Computed values

Q: What does RPBE ΔSCF on r²SCAN+rVV10 geometries give for a surface W atom (bonded to 10 W, and to N and Ta of the adsorbate; 0.2 Å above the adsorbate-free surface's top heavy atom) beside the adsorbed product of the step Ta(NMe2)5 → Ta(NMe2)4* + NMe2* on clean (110) surface of tungsten (coverage = 0.88/nm2) (remark: its lab check passed, but had no case like this; the product may have lower forms)?
A: The core-level W 4f7/2 binding energy (from the Fermi level, calibrated to one measured line) is 31.21 eV and the core-level W 4f7/2 binding-energy shift (relative to the substrate's own line) is -0.18 eV.